Calculated properties

According to rev-vdW-DF2, solid In(C9H16NO2)3 (C9H16NO2 has SMILES CCOCCN=C(C)C=C(C)[O-]) (molecular crystal, space group P21/c, 4 formula units per primitive cell, hypothetical packing copied from the Ga analogue) has a mean r(In–O) of 2.177 Å, a mean r(In–N) of 2.241 Å, a nearest C–H distance between neighboring molecules of 2.64 Å, an intermolecular d_min(H···H) of 2.20 Å, a nearest O–H distance between neighboring molecules of 2.55 Å and a nearest In–C distance between neighboring molecules of 4.38 Å.